At the DFT-r2SCAN level, nickel silicide (Ni₅Si₂) (C2/c) shows an imaginary part of the dielectric constant due to interband transitions at 0.5 eV of 77, an imaginary part of the dielectric constant due to interband transitions at 0.75 eV of 46, an imaginary part of the dielectric constant due to interband transitions at 1 eV of 36, an imaginary part of the dielectric constant due to interband transitions at 1.25 eV of 26, an imaginary part of the dielectric constant due to interband transitions at 1.5 eV of 22 and an imaginary part of the dielectric constant due to interband transitions at 2 eV of 15.
At the DFT-r2SCAN level, FePt₃ intermetallic (I4/mmm) shows an imaginary part of the dielectric constant due to interband transitions at 0.5 eV of 90, an imaginary part of the dielectric constant due to interband transitions at 0.75 eV of 66, an imaginary part of the dielectric constant due to interband transitions at 1 eV of 50, an imaginary part of the dielectric constant due to interband transitions at 1.25 eV of 42, an imaginary part of the dielectric constant due to interband transitions at 1.5 eV of 37 and an imaginary part of the dielectric constant due to interband transitions at 2 eV of 35.
At the DFT-r2SCAN level, SrIrIn₄ intermetallic (Cmcm) shows an imaginary part of the dielectric constant due to interband transitions at 3 eV of 11 and an imaginary part of the dielectric constant due to interband transitions at 5 eV of 5.4.
At the DFT-r2SCAN level, Rh₂TiAl intermetallic (Fm3̄m) shows an imaginary part of the dielectric constant due to interband transitions at 3 eV of 25 and an imaginary part of the dielectric constant due to interband transitions at 5 eV of 12.
According to DFT-r2SCAN, Nb₃W₄Cr intermetallic (P4/mmm) has an imaginary part of the dielectric constant due to interband transitions at 0.5 eV of 66, an imaginary part of the dielectric constant due to interband transitions at 0.75 eV of 33, an imaginary part of the dielectric constant due to interband transitions at 1 eV of 33, an imaginary part of the dielectric constant due to interband transitions at 1.25 eV of 34, an imaginary part of the dielectric constant due to interband transitions at 1.5 eV of 32 and an imaginary part of the dielectric constant due to interband transitions at 2 eV of 27.
At the r2SCAN+rVV10 level, lanthanum platinum telluride (La₂Pt₂Te) (I4/mmm) shows an imaginary part of the dielectric constant due to interband transitions at 3 eV of 9.6 and an imaginary part of the dielectric constant due to interband transitions at 5 eV of 12.
According to DFT-r2SCAN, Ca₂PdAg₃ intermetallic (Cm) has an imaginary part of the dielectric constant due to interband transitions at 3 eV of 6.1 and an imaginary part of the dielectric constant due to interband transitions at 5 eV of 3.5.
According to DFT-r2SCAN, ScHf4C3N2 (R-3m) has an imaginary part of the dielectric constant due to interband transitions at 3 eV of 8.5 and an imaginary part of the dielectric constant due to interband transitions at 5 eV of 8.0.
According to DFT-r2SCAN, Ba5Au4Zn (P4/mmm) has an imaginary part of the dielectric constant due to interband transitions at 3 eV of 2.1 and an imaginary part of the dielectric constant due to interband transitions at 5 eV of 4.9.
According to DFT-r2SCAN, Pd₅Au₄Al₄ intermetallic (I4/m) has an imaginary part of the dielectric constant due to interband transitions at 0.5 eV of 81, an imaginary part of the dielectric constant due to interband transitions at 0.75 eV of 66, an imaginary part of the dielectric constant due to interband transitions at 1 eV of 46, an imaginary part of the dielectric constant due to interband transitions at 1.25 eV of 23, an imaginary part of the dielectric constant due to interband transitions at 1.5 eV of 16 and an imaginary part of the dielectric constant due to interband transitions at 2 eV of 13.
According to DFT-r2SCAN, hexagonal CoNiP (P-62m) has an imaginary part of the dielectric constant due to interband transitions at 0.5 eV of 30, an imaginary part of the dielectric constant due to interband transitions at 0.75 eV of 34, an imaginary part of the dielectric constant due to interband transitions at 1 eV of 37, an imaginary part of the dielectric constant due to interband transitions at 1.25 eV of 37, an imaginary part of the dielectric constant due to interband transitions at 1.5 eV of 23 and an imaginary part of the dielectric constant due to interband transitions at 2 eV of 21.
At the DFT-r2SCAN level, Sr₂Mg₄Au₃Zn intermetallic (P4̄m2) shows an imaginary part of the dielectric constant due to interband transitions at 3 eV of 2.7 and an imaginary part of the dielectric constant due to interband transitions at 5 eV of 4.4.
According to DFT-r2SCAN, TiCrMnAl (F-43m) has an imaginary part of the dielectric constant due to interband transitions at 3 eV of 18 and an imaginary part of the dielectric constant due to interband transitions at 5 eV of 7.8.
At the DFT-r2SCAN level, Heusler SnNi₂U shows an imaginary part of the dielectric constant due to interband transitions at 0.5 eV of 59, an imaginary part of the dielectric constant due to interband transitions at 0.75 eV of 63, an imaginary part of the dielectric constant due to interband transitions at 1 eV of 43, an imaginary part of the dielectric constant due to interband transitions at 1.25 eV of 33, an imaginary part of the dielectric constant due to interband transitions at 1.5 eV of 21 and an imaginary part of the dielectric constant due to interband transitions at 2 eV of 18.
At the DFT-r2SCAN level, Y₆Ge₂SbS₃ (C2/m) shows an imaginary part of the dielectric constant due to interband transitions at 3 eV of 8.6 and an imaginary part of the dielectric constant due to interband transitions at 5 eV of 7.6.
According to DFT-r2SCAN, La₆Pd₅Ag intermetallic (Immm) has an imaginary part of the dielectric constant due to interband transitions at 0.5 eV of 31, an imaginary part of the dielectric constant due to interband transitions at 0.75 eV of 13, an imaginary part of the dielectric constant due to interband transitions at 1 eV of 8.7, an imaginary part of the dielectric constant due to interband transitions at 1.25 eV of 6.9, an imaginary part of the dielectric constant due to interband transitions at 1.5 eV of 7.1 and an imaginary part of the dielectric constant due to interband transitions at 2 eV of 18.
At the DFT-r2SCAN level, ScIrBi intermetallic (F4̄3m) shows an imaginary part of the dielectric constant due to interband transitions at 3 eV of 15 and an imaginary part of the dielectric constant due to interband transitions at 5 eV of 12.
At the DFT-r2SCAN level, magnesium nickel phosphide (MgNi₂P₂) (I4/mmm) shows an imaginary part of the dielectric constant due to interband transitions at 0.5 eV of 31, an imaginary part of the dielectric constant due to interband transitions at 0.75 eV of 18, an imaginary part of the dielectric constant due to interband transitions at 1 eV of 14, an imaginary part of the dielectric constant due to interband transitions at 1.25 eV of 11, an imaginary part of the dielectric constant due to interband transitions at 1.5 eV of 11 and an imaginary part of the dielectric constant due to interband transitions at 2 eV of 8.7.
At the DFT-r2SCAN level, BaCaPd2Al4 (Amm2) shows an imaginary part of the dielectric constant due to interband transitions at 0.5 eV of 61, an imaginary part of the dielectric constant due to interband transitions at 0.75 eV of 55, an imaginary part of the dielectric constant due to interband transitions at 1 eV of 31, an imaginary part of the dielectric constant due to interband transitions at 1.25 eV of 18, an imaginary part of the dielectric constant due to interband transitions at 1.5 eV of 14 and an imaginary part of the dielectric constant due to interband transitions at 2 eV of 9.3.
According to DFT-r2SCAN, TiPdBi intermetallic (I4/mmm) has an imaginary part of the dielectric constant due to interband transitions at 0.5 eV of 60, an imaginary part of the dielectric constant due to interband transitions at 0.75 eV of 33, an imaginary part of the dielectric constant due to interband transitions at 1 eV of 28, an imaginary part of the dielectric constant due to interband transitions at 1.25 eV of 23, an imaginary part of the dielectric constant due to interband transitions at 1.5 eV of 15 and an imaginary part of the dielectric constant due to interband transitions at 2 eV of 15.
According to DFT-r2SCAN, Y₄GeSeS₂ (P2/m) has an imaginary part of the dielectric constant due to interband transitions at 3 eV of 6.5 and an imaginary part of the dielectric constant due to interband transitions at 5 eV of 5.6.
At the DFT-r2SCAN level, calcium yttrium cobalt phosphide (CaYCo₄P₄) (P4/mmm) shows an imaginary part of the dielectric constant due to interband transitions at 0.5 eV of 32, an imaginary part of the dielectric constant due to interband transitions at 0.75 eV of 25, an imaginary part of the dielectric constant due to interband transitions at 1 eV of 22, an imaginary part of the dielectric constant due to interband transitions at 1.25 eV of 17, an imaginary part of the dielectric constant due to interband transitions at 1.5 eV of 15 and an imaginary part of the dielectric constant due to interband transitions at 2 eV of 15.
According to DFT-r2SCAN, BaSr2LaPd (P4/mmm) has an imaginary part of the dielectric constant due to interband transitions at 3 eV of 4.3 and an imaginary part of the dielectric constant due to interband transitions at 5 eV of 2.7.
At the DFT-r2SCAN level, Y₃RuCu₂ intermetallic (P4/mmm) shows an imaginary part of the dielectric constant due to interband transitions at 3 eV of 6.5 and an imaginary part of the dielectric constant due to interband transitions at 5 eV of 9.5.
At the DFT-r2SCAN level, YSc3Mg4 (P4/mmm) shows an imaginary part of the dielectric constant due to interband transitions at 0.5 eV of 36, an imaginary part of the dielectric constant due to interband transitions at 0.75 eV of 22, an imaginary part of the dielectric constant due to interband transitions at 1 eV of 16, an imaginary part of the dielectric constant due to interband transitions at 1.25 eV of 19, an imaginary part of the dielectric constant due to interband transitions at 1.5 eV of 21 and an imaginary part of the dielectric constant due to interband transitions at 2 eV of 17.
At the DFT-r2SCAN level, Zn₃Ga intermetallic (P2₁/m) shows an imaginary part of the dielectric constant due to interband transitions at 0.5 eV of 52, an imaginary part of the dielectric constant due to interband transitions at 0.75 eV of 40, an imaginary part of the dielectric constant due to interband transitions at 1 eV of 26, an imaginary part of the dielectric constant due to interband transitions at 1.25 eV of 24, an imaginary part of the dielectric constant due to interband transitions at 1.5 eV of 29 and an imaginary part of the dielectric constant due to interband transitions at 2 eV of 37.
At the DFT-r2SCAN level, DyB₂C₂ (P4/mbm) shows an imaginary part of the dielectric constant due to interband transitions at 3 eV of 4.4 and an imaginary part of the dielectric constant due to interband transitions at 5 eV of 4.7.
According to DFT-r2SCAN, La2RhIrGa4 (Amm2) has an imaginary part of the dielectric constant due to interband transitions at 3 eV of 14 and an imaginary part of the dielectric constant due to interband transitions at 5 eV of 8.0.
According to DFT-r2SCAN, Nb₆MoPt intermetallic (I4/mmm) has an imaginary part of the dielectric constant due to interband transitions at 0.5 eV of 114, an imaginary part of the dielectric constant due to interband transitions at 0.75 eV of 77, an imaginary part of the dielectric constant due to interband transitions at 1 eV of 64, an imaginary part of the dielectric constant due to interband transitions at 1.25 eV of 47, an imaginary part of the dielectric constant due to interband transitions at 1.5 eV of 40 and an imaginary part of the dielectric constant due to interband transitions at 2 eV of 30.
According to DFT-r2SCAN, LaYPdAg intermetallic (F4̄3m) has an imaginary part of the dielectric constant due to interband transitions at 3 eV of 8.7 and an imaginary part of the dielectric constant due to interband transitions at 5 eV of 7.1.
According to DFT-r2SCAN, barium lanthanum rhodium nitride (BaLaRh₂N₂) (P4̄m2) has an imaginary part of the dielectric constant due to interband transitions at 0.5 eV of 12, an imaginary part of the dielectric constant due to interband transitions at 0.75 eV of 15, an imaginary part of the dielectric constant due to interband transitions at 1 eV of 13, an imaginary part of the dielectric constant due to interband transitions at 1.25 eV of 11, an imaginary part of the dielectric constant due to interband transitions at 1.5 eV of 7.8 and an imaginary part of the dielectric constant due to interband transitions at 2 eV of 7.5.
According to DFT-r2SCAN, gadolinium silver silicide (GdAg₂Si₂) (I4/mmm) has an imaginary part of the dielectric constant due to interband transitions at 3 eV of 13 and an imaginary part of the dielectric constant due to interband transitions at 5 eV of 9.4.